* Mg substituted for Si at the (011) twin boundary in TiSi2 (C54 structure), areal solute density 3.53 atoms/nm², lattice parameters ordered a < b < c: LAK + Landauer transport (remark: the same calculation in r2SCAN missed its lab check on pure metals' clean boundaries; the solute hardly binds there; the solute's site lies off the boundary plane; may not be converged) specific resistance added to the clean boundary's 0.787 fΩ m², specific resistance 1.60 fΩ m², mean electron reflection probability 49.6 %, Landauer conductance per area 0.3099 ×10¹⁵ S/m²
* amorphous SiO2 with an areal OH density of 4.1 groups/nm², reaction O-H* + O-GaMe2* → (O)2GaMe* + CH4 (later ligand exchange; following O-H* + GaMe3 → O-GaMe2* + CH4; the grafted Ga is bonded to one O and one OH of the surface), 1.45 nm² surface cell: r2SCAN+rVV10 (remark: not checked against measurements; one patch of a glass that a learned potential made) reaction energy (to the separated products) -0.08 eV, reaction energy (to the separated products, at the best site found) -0.15 eV, reaction energy (to the adsorbed products, before desorption) -0.22 eV, desorption energy of the gaseous product 0.14 eV
* Ar + Ca system (two neutral atoms in free space), lowest-energy electronic state found: scalar-relativistic r2SCAN highest occupied orbital energy (1.1 Å apart) -2.90 eV, highest occupied orbital energy (1.2 Å apart) -3.22 eV, highest occupied orbital energy (1.3 Å apart) -3.30 eV, highest occupied orbital energy (1.4 Å apart) -3.18 eV, highest occupied orbital energy (1.5 Å apart) -3.14 eV, highest occupied orbital energy (1.6 Å apart) -3.15 eV
* In-Ga-Zn oxide (amorphous, 1:4:1 metal atomic ratio), In atom (neighbours O at 2.13, 2.14, 2.15 and 2.20 Å; nearest metal Ga at 3.12 Å; 1.36 Å from the defect) at an O vacancy (charge +1; the missing O was bonded to 1 In and 2 Ga; nearest metals In at 1.4 Å, Ga at 1.8 Å, Ga at 3.2 Å, Ga at 3.3 Å and Ga at 3.4 Å): r²SCAN (remark: a learned potential made the glass; this form is never the stable one in HSE06) net s spin on the atom (in its PAW sphere) 0.064 electrons, net p spin on the atom (in its PAW sphere) 0.053 electrons, net d spin on the atom (in its PAW sphere) 0.012 electrons
* cyclo-CH(CH3)CH2CH2CH2CH2_ads at the Rh(211) surface: detailed balance with unit sticking on optB88-vdW//rev-vdW-DF2 (remark: the same calculation in rev-vdW-DF2 missed its lab check on binding energies) log10 of the desorption rate constant in s⁻¹ (200 °C) 6.7, log10 of the desorption rate constant in s⁻¹ (300 °C) 8.5, log10 of the desorption rate constant in s⁻¹ (400 °C) 9.7
* bixbyite diindium trioxide, N(O), defect charge +3, 2S = 2, N in a relaxed off-centre position, n_def = 1×10²⁰ cm⁻³, phonon-carrier scattering not included: r2SCAN + T-matrix and Boltzmann transport (remark: this method missed its lab check on dopants that give free carriers; the defect's scattering is probably a little low; leaves out scattering by the defect's spin or reorientation; rough, as an atom is too loosely held to be harmonic) reduction of the lattice thermal conductivity at 300 K 37 %, added thermal resistivity at 300 K 44 m K/kW
* H_Al defect 4.9 Å beneath the Al/Sc-terminated (111) surface of Al3Sc, H sits at the side of the vacancy, whose formation is included: r2SCAN+rVV10 on rescaled rev-vdW-DF2 geometries (remark: the same calculation in rev-vdW-DF2 missed its lab check on pure metals) substitution energy (H taken from gaseous ½ H2, Al returned to solid Al) 1.68 eV
* InP (F-43m) with C on 3.12% of the In sites (6.1×10²⁰ cm⁻³), periodic array of neutral dopants, at the undoped r2SCAN+rVV10 lattice, site symmetry 3m, no spin-orbit coupling: TASK on r2SCAN geometries (remark: not checked against measurements; another form is close in energy, and other methods may prefer it; other states lie between the host-like edges) calculated gap between the doped cell's filled and empty bands (at the sampled k-points) 0.804 eV